Calculated properties

Within PBE0-D3(BJ)/SMD//B3LYP-D4, the aqueous cleavage of the Si-O bond of Si(OSi(OH)3)F2-OSi(OH)3 (a cluster model of SiO2) by F⁻ (3 additional explicit water molecules, 1 M etchant, associative mechanism) (remark: this method missed its lab check) is found to have a Gibbs energy of the third intermediate relative to the separated reactants (adduct, 25 °C) of 35.8 kJ/mol, a Gibbs energy of the fourth intermediate relative to the separated reactants (adduct, 25 °C) of 29.4 kJ/mol, a Gibbs energy of the fifth intermediate relative to the separated reactants (adduct, 25 °C) of 29.7 kJ/mol and a Gibbs energy of the product complex relative to the separated reactants (25 °C) of -9.1 kJ/mol.
Within ωB97M-V/C-PCM//B3LYP-D4, the combined attack of HF(aq) and H$_3$O⁺(aq) that cleaves the Si–N bond in silicon nitride modeled as the cluster Si(NH$_2$)$_3$-NH$_2$ (3 additional explicit water molecules, 1 M preassociated etchant, associative pathway) (remark: this method missed its lab check) is found to have a Gibbs energy of the third intermediate relative to the separated reactants (adduct, 25 °C) of -121.4 kJ/mol, a Gibbs energy of the fourth intermediate relative to the separated reactants (adduct, 25 °C) of -111.0 kJ/mol, a Gibbs energy of the fourth transition state relative to the separated reactants (Si-F forms, 25 °C) of -86.5 kJ/mol, a Gibbs energy of the fifth intermediate relative to the separated reactants (adduct, 25 °C) of -163.8 kJ/mol, a Gibbs energy of the sixth intermediate relative to the separated reactants (adduct, 25 °C) of -165.2 kJ/mol and a Gibbs energy of the fifth transition state relative to the separated reactants (Si-N breaks, 25 °C) of -144.6 kJ/mol.
the aqueous cleavage of the Sn-O bond of Sn(OH)3-OSn(OH)3 (a cluster model of SnO2) by oxalic acid (3 additional explicit H₂O, etchant at 1 mol L⁻¹, path starting with binding of the new group at the metal center) was studied in LC-ωPBE-D3(BJ)/SMD//B3LYP-D4 (remark: this method missed its lab check; includes the metal's uptake of water; the metal may hold too few waters; forms with a further bridge, which can be much lower, were left out), where its Gibbs energy of the third intermediate relative to the separated reactants (with the bond whole and a new group other than water on the metal, 25 °C) equals -153.8 kJ/mol and its Gibbs energy of the product complex relative to the separated reactants (25 °C) equals -103.9 kJ/mol.
H$_2$O$_2$-mediated Ge–O bond scission in the GeO$_2$ model cluster GeCl$_3$-OGeH$_3$ in water without cleavage of the etchant's O–O bond (3 additional explicit water molecules, 1 M etchant, associative mechanism) was studied in PBE0-D3(BJ)/SMD//B3LYP-D4 (remark: this method missed its lab check), where its Gibbs energy of the third intermediate relative to the separated reactants (adduct, 25 °C) equals 37.9 kJ/mol, its Gibbs energy of the fourth transition state relative to the separated reactants (Ge-O forms, 25 °C) equals 51.8 kJ/mol, its Gibbs energy of the fourth intermediate relative to the separated reactants (adduct, 25 °C) equals 44.5 kJ/mol, its Gibbs energy of the fifth intermediate relative to the separated reactants (adduct, 25 °C) equals 59.3 kJ/mol, its Gibbs energy of the sixth intermediate relative to the separated reactants (adduct, 25 °C) equals 39.7 kJ/mol and its Gibbs energy of the seventh transition state relative to the separated reactants (Ge-O breaks, 25 °C) equals 58.4 kJ/mol.
the combined attack of H$_3$PO$_4$(aq) and H$_3$O⁺(aq) that cleaves the Si–N bond in silicon nitride modeled as the cluster Si(NH$_2$)$_3$-NHSiH$_3$ (3 additional explicit water molecules, 1 M preassociated etchant, associative pathway) was studied in r²SCAN-D4/SMD//B3LYP-D4 (remark: this method missed its lab check), where its Gibbs energy of the third intermediate relative to the separated reactants (adduct, 25 °C) equals -132.2 kJ/mol, its Gibbs energy of the fourth transition state relative to the separated reactants (2 H transfers, 25 °C) equals -135.7 kJ/mol, its Gibbs energy of the fourth intermediate relative to the separated reactants (adduct, 25 °C) equals -144.0 kJ/mol, its Gibbs energy of the fifth transition state relative to the separated reactants (H transfer, 25 °C) equals -143.6 kJ/mol, its Gibbs energy of the fifth intermediate relative to the separated reactants (adduct, 25 °C) equals -157.2 kJ/mol and its Gibbs energy of the sixth transition state relative to the separated reactants (Si-N breaks, 25 °C) equals -117.0 kJ/mol.
Within PBE0-D3(BJ)/SMD//B3LYP-D4, the aqueous reaction Si(OH)$_3$-N(SiH$_3$)$_2$ + HF + H$_3$PO$_4$ (Si–N cleavage, silicon nitride cluster model) (3 additional explicit water molecules, 1 M preassociated etchant, associative pathway) (remark: this method missed its lab check) is found to have a Gibbs energy of the third intermediate relative to the separated reactants (adduct, 25 °C) of 35.4 kJ/mol, a Gibbs energy of the fourth transition state relative to the separated reactants (H transfer, 25 °C) of 41.7 kJ/mol, a Gibbs energy of the fourth intermediate relative to the separated reactants (adduct, 25 °C) of 9.0 kJ/mol, a Gibbs energy of the fifth transition state relative to the separated reactants (Si-N breaks, 25 °C) of 11.6 kJ/mol and a Gibbs energy of the product complex relative to the separated reactants (25 °C) of -34.7 kJ/mol.
the aqueous cleavage of the Zr-O bond of Zr(OH)3-OSi(OH)3 (a cluster model of a silicate of Zr) by HF2⁻ (3 further explicit waters, etchant at 1 mol/L, a path on which the metal first binds the new group) was studied in ωB97M-V/C-PCM//B3LYP-D4 (remark: this method missed its lab check; includes the metal's uptake of water; the metal may hold too few waters; forms with a further bridge, which can be much lower, were left out), where its Gibbs energy of the third intermediate relative to the separated reactants (with the bond whole and a new group other than water on the metal, 25 °C) equals -113.5 kJ/mol, its Gibbs energy of the fourth transition state relative to the separated reactants (Zr-O breaks, 25 °C) equals -76.2 kJ/mol and its Gibbs energy of the product complex relative to the separated reactants (25 °C) equals -111.7 kJ/mol.
Within LC-ωPBE-D3(BJ)/SMD//B3LYP-D4, the Si–O bond-breaking reaction of Si(OH)F$_2$-OSiH$_3$ (SiO$_2$ cluster model) in water with NH$_2$OH as the O-nucleophile (3 additional explicit water molecules, 1 M etchant, associative mechanism) (remark: this method missed its lab check) is found to have a Gibbs energy of the third intermediate relative to the separated reactants (adduct, 25 °C) of 44.0 kJ/mol, a Gibbs energy of the fourth transition state relative to the separated reactants (Si-O breaks, 25 °C) of 48.5 kJ/mol and a Gibbs energy of the product complex relative to the separated reactants (25 °C) of 8.5 kJ/mol.